Calculated properties

The (100) surface plane of Hf₂Ta₃VC₆ [C2/m] (9.4 Å thick film) was studied in r2SCAN, where its workfunction equals 3.6 eV.
The (101) surface of Pd2Cu [I4/mmm] (13.2 Å film) was studied in MGGAC, where its workfunction equals 4.8 eV.
Within r²SCAN+rVV10, the (11-20) surface plane of CoNi₂Cu₅ [R3m] (3.7 Å thick film) is found to have a workfunction of 4.4 eV.
Within rMS-RPBEl, a sheet of GeSeTe [P3m1] (3 layers) (remark: doubtful) is found to have a workfunction of 5.0 eV.